Calculated properties

When a surface Al atom (bonded to 5 O, and to N of the adsorbate; 1.8 Å below the adsorbate-free surface's top heavy atom) beside intact adsorbed SiH(NMe2)3 on amorphous Al2O3 surface with OH at an areal density of 7.2 nm⁻² (adsorbate coverage of 0.90 per nm²) is calculated with r²SCAN ΔSCF on r²SCAN+rVV10 geometries (remark: its lab check passed, but had no case like this; one small patch, and a learned potential made the glass; the surface is metastable, as it has a lower form; its calibration, in a metal, may not carry over), the aluminum 2p3/2 ionisation energy referred to the adsorbate-free surface's vacuum level after calibration against a single measured line is 79.84 eV.
When an O atom (bonded to 3 In; 2.99 Å from the defect) at interstitial H (charge -1; as H on metal; nearest metals Zn at 1.7 Å, In at 1.8 Å, Zn at 2.6 Å, Zn at 3.1 Å and Ga at 3.2 Å) in amorphous mixed oxide of indium, gallium and zinc in the atomic proportions 5:1:3 is calculated with r²SCAN (remark: not checked against measurements; a learned potential made the glass; usually not the lowest form at this charge; without the cell's charged background, about 0.2 eV higher per unit of positive charge; with the core hole its sign may differ), the initial-state O 1s core-level binding energy shift relative to the O average in the defect-free film is -0.36 eV and the initial-state chemical shift of the O 1s XPS binding energy from the same atom's defect-free value is 0.00 eV.
When gas-phase ligand exchange between GeH4 and SiH3N(CH3)2 to form GeH3N(CH3)2 and SiH4 is calculated with transition-state theory with Eckart tunneling on ωB97M-V//ωB97X-D3(BJ) (remark: not checked against measurements), the base-10 logarithm of the high-pressure-limit probability of reaction per collision at 100 °C is -24.9, the base-10 logarithm of the high-pressure-limit probability of reaction per collision at 200 °C is -20.6, the base-10 logarithm of the high-pressure-limit probability of reaction per collision at 300 °C is -17.8 and the base-10 logarithm of the high-pressure-limit probability of reaction per collision at 400 °C is -15.8.
We ran HSE06 (relaxed in HSE06) on the O-site Cl dopant in amorphous InGaZnO (In/Ga/Zn = 1/3/6) (parent site O, CN = 3: Ga 1.82 Å, Zn 1.87 Å, Zn 1.94 Å, Fermi level: CBM, references: ½Cl2, ½O2) (remark: a learned potential made the glass; not checked against measurements; one site in one model) and found that its formation energy in charge state +1 is 2.33 eV.
When the reaction AlI* + H* → Al* + HI* on Al/Ni-terminated NiAl(110) is calculated with harmonic transition-state theory on r²SCAN+rVV10//rev-vdW-DF2 (remark: the same calculation in rev-vdW-DF2 missed its lab check on barriers; only an estimate, as no saddle converged), the 200 °C forward rate constant per site at unit coverages, log10(k/s⁻¹) is -13.5, the 300 °C forward rate constant per site at unit coverages, log10(k/s⁻¹) is -8.7, the 400 °C forward rate constant per site at unit coverages, log10(k/s⁻¹) is -5.3 and the log10 of the site-normalized backward rate constant in s⁻¹ at unit coverages, 300 °C is 10.9.
When an O atom (bonded to C; 4.2 Å above the adsorbate-free surface's top heavy atom; one of 3 alike) of intact adsorbed Mo(CO)6 on adsorbate-free Si(100) with buckled Si-Si dimers in a p(2×2) arrangement (adsorbate coverage of 0.85 per nm²) is calculated with PBEsol ΔSCF on r²SCAN+rVV10 geometries (remark: its lab check passed, but had no case like this; at best metastable, as a reacted form is lower; less sure, as electrons probably drifted into a level that the hole pulls down), the oxygen 1s ionisation energy referred to the adsorbate-free surface's vacuum level after calibration against a single measured line is 538.54 eV.
When an O atom (bonded to 1 Ga and 3 Zn at 1.87 to 2.06 Å) in amorphous mixed oxide of indium, gallium and zinc in the atomic proportions 1:1:4 (pristine, quenched model 4) is calculated with r²SCAN (remark: such values missed their lab check; a learned potential made the glass), the ¹⁷O quadrupole coupling C_Q (eQV_zz/h) is -3.36 MHz and the electric-field-gradient (EFG) asymmetry η is 0.42.
We ran scalar-relativistic PBE0 on the oxygen–tantalum neutral-atom pair in isolation (vs. Ecm, classical scattering on the repulsive part of V(r), lowest state found) (remark: not checked against measurements) and found that its cross section for momentum transfer at an energy of 100 eV is 2.70 Å², its cross section for momentum transfer at an energy of 300 eV is 1.71 Å², its cross section for momentum transfer at an energy of 1000 eV is 0.908 Å² and its cross section for momentum transfer at an energy of 3000 eV is 0.442 Å².
We ran DD-r²SCAN on a C interstitial defect (C_i) in β-trisilicon tetranitride (P6_3/m, #176) (net spin moment: 0 μB for charge +2, 1 μB for charge +1) (remark: such values missed their lab check) and found that its luminescence band width at 0 K for capture of an electron by the defect with charge +2 is 0.40 eV.
We ran r²SCAN on N2 as a molecular interstitial in an amorphous oxide with cation composition In:Ga = 1:5 (cavity-adjacent position occupied in the 0 charge state by molecular N2, both N atoms uncoordinated by metal, εF at the CBM, chemical potential taken from N2 gas) (remark: a learned potential made the glass; not checked against measurements; without dispersion; one site in one model) and found that its formation energy in charge state 0 is 1.16 eV.
We ran r²SCAN+rVV10 on the reaction Si-O + NH3 → Si-NH2 + H-O of one molecule with one Si-O bond in FSG dielectric (SiOF) with [F] = 7 at.% (Si36F8O68) (one representative site, d(Si–O) = 1.62 Å, ∠Si–O–Si = 142°, attacked Si bound to 4 O, leaving O to 2 Si) (remark: the glass is a bond-switching model) and found that its ZPE of the transition state minus that of the free gas and the empty glass is 0.05 eV and its zero-point vibrational energy correction to the reaction energy (isolated molecule and bare glass as reactants) is 0.08 eV.
When an O atom (bonded to 3 In and 1 Zn; 2.76 Å from the defect) at interstitial H (charge -1; as H on metal; nearest metals Zn at 1.7 Å, Zn at 1.8 Å, In at 2.4 Å, In at 3.2 Å and Ga at 3.2 Å) in amorphous In-Ga-Zn oxide (In:Ga:Zn = 4:2:3) is calculated with r²SCAN (remark: such values missed their lab check; a learned potential made the glass; usually not the lowest form at this charge; includes a lasting rearrangement of the glass), the ¹⁷O quadrupole coupling C_Q (eQV_zz/h) is 2.11 MHz and the electric-field-gradient (EFG) asymmetry η is 0.68.